Computed values

product complex of the gas-phase ligand exchange InCp + AlCl3 → InCl + AlCpCl2, in the singlet electronic state; r2SCAN-D4//ωB97X-D3(BJ) (remark: not checked against measurements); enthalpy relative to the separated reactants at 298 K: -89.3 kJ mol⁻¹
bimolecular surface reaction of Al(CH3)3 and MoOF4 adsorbates to Al(CH3)3F and MoOF3 adsorbates on the (110) face of molybdenum; RPBE//rev-vdW-DF2 (remark: this method puts whole depositions too far uphill); reaction energy at infinite separation of the adsorbed species: -0.82 eV